Simulation summary

We ran HSE06 on Rb$_{2}$RhF$_{6}$ (11$\bar{2}$0) in P$\bar{3}$m1 (t$_{film}$ = 5.9 Å) (remark: doubtful: it includes the strain energy of another functional's geometry) and found that its surface energy γ is 0.3 J/m2.